First-principles data

harmonic transition-state theory on rev-vdW-DF2 predicts that the dissociation of adsorbed RuCl₂(CO)₃ into adsorbed RuCl(CO)₃ and adsorbed Cl on the Al-terminated (100) surface of RuAl precovered with 3.7 Cl per nm² (cell cross-section 1.07 nm^2) (remark: this method missed its lab check on clean surfaces' barriers; the barrier may be too high, as the path starts above the reactants' lowest state; the search may have missed a lower arrangement of the layer; may be too fast, as any rise to the separated fragments isn't counted) has a log10(k_1/s⁻¹), forward step, T = 200 °C of 3.6, a log10(k_1/s⁻¹), forward step, T = 300 °C of 5.1, a log10(k_1/s⁻¹), forward step, T = 400 °C of 6.2 and a log10 of the probability of reaction per impinging gas molecule at 300 °C, provided the layer does not block it of 0.0. harmonic transition-state theory on optB88-vdW//rev-vdW-DF2 predicts that the conversion of adsorbed CH₃CH(CH₃)OH to adsorbed CH₃C(CH₃)OH plus adsorbed hydrogen on Ru(0001) covered beforehand by 1.3 DMBD per nm² (1.59 nm² cell, dmbd: 2,3-dimethylbutadiene) (remark: the same calculation in rev-vdW-DF2 missed its lab check on clean surfaces' barriers; may be too fast, as any rise to the separated fragments isn't counted) has a log10(k_1/s⁻¹), forward step, T = 200 °C of 5.5, a log10(k_1/s⁻¹), forward step, T = 300 °C of 6.7 and a log10(k_1/s⁻¹), forward step, T = 400 °C of 7.6.